crystal; case; method; remark; infrared intensity (per cell, field normal to the surface) [km/mol]
amorphous SiO₂ with 4.1 OH/nm²; "band of the Si-O stretch of OH bonded to Si (mixed with the motion of the slab's own bonds; the lower in wavenumber of 2 such; 4 modes per cell) at the reacting site before the step O-H* + SiMe3(NEt2) → O-SiMe2(NEt2)* + CH4, 1.5 nm² supercell"; r2SCAN+rVV10; "not checked against measurements; one small patch, and a learned potential made the glass"; 270